DFT results

TPSS gives WRu3Si2 in P4/mmm a DOS near EF (about ±0.2 eV) of 0.369 states/eV per atom.

r2SCAN predicts that NiZnAl in P42/mmc has a DOS near EF (about ±0.2 eV) of 0.353 states/eV per atom, a polarization-averaged intraband plasma energy of 6.426 eV, a free-carrier plasma energy in the ab plane of 6.954 eV, an intraband plasma frequency ωp (E ∥ c) of 5.210 eV, an orientationally averaged ρλ figure of merit of 10.30 10⁻¹⁶ Ω m² and a ρ0λ within the basal plane of 9.206 10⁻¹⁶ Ω m².

TM gives Zr2Ta2Pt in I4/mmm a DOS near EF (about ±0.2 eV) of 0.945 states/eV per atom.

r2SCAN predicts that SrCrF6 in R-3m (remark: doubtful: the run may have ended in a false, metastable or unconverged electronic or spin state) has a DOS near EF (about ±0.2 eV) of 0.596 states/eV per atom.

PBEsol predicts that ScAgSn in P-6m2 (in the ScAgGa lattice) has a DOS near EF (about ±0.2 eV) of 0.538 states/eV per atom, an average Fermi velocity of 4.841 10⁵ m/s, a polarization-averaged intraband plasma energy of 4.607 eV, a free-carrier plasma energy in the ab plane of 3.984 eV, an intraband plasma frequency ωp (E ∥ c) of 5.649 eV and an orientationally averaged ρλ figure of merit of 13.27 10⁻¹⁶ Ω m².

r²SCAN+SOC predicts that La2Ru2GeSi in P4mm (pressure: 4 GPa) has a DOS near EF (about ±0.2 eV) of 0.731 states/eV per atom.

HSE06 gives HfZrInAl in P4mm (in the HfTiInAl lattice) a DOS near EF (about ±0.2 eV) of 0.501 states/eV per atom and an average Fermi velocity of 5.307 10⁵ m/s.

HSE06 predicts that MgSc2Sn in P4/mmm has a DOS near EF (about ±0.2 eV) of 0.752 states/eV per atom, an average Fermi velocity of 3.552 10⁵ m/s, a GH of 42.01 GPa, an aggregate Young's modulus Y (VRH) of 104.3 GPa, an elastic stiffness constant C11 of 121.9 GPa and an elastic stiffness constant C12 of 24.13 GPa.

rev-vdW-DF2 gives WRu4Al3 in I4/mmm (-2.25% uniaxial deformation along [100], cell otherwise fixed) a DOS near EF (about ±0.2 eV) of 0.316 states/eV per atom.

PBEsol predicts that Sc3AuIn2 in P4/mmm has a DOS near EF (about ±0.2 eV) of 0.864 states/eV per atom, a polarization-averaged intraband plasma energy of 3.581 eV, a free-carrier plasma energy in the ab plane of 3.387 eV, an intraband plasma frequency ωp (E ∥ c) of 3.940 eV, an orientationally averaged ρλ figure of merit of 15.75 10⁻¹⁶ Ω m² and a ρ0λ within the basal plane of 18.06 10⁻¹⁶ Ω m².

PBEsol gives ReIr3 in P63/mmc (remark: doubtful) a DOS near EF (about ±0.2 eV) of 0.779 states/eV per atom.

WC predicts that Sc3RuPt2 in P4/mmm has a DOS near EF (about ±0.2 eV) of 0.378 states/eV per atom.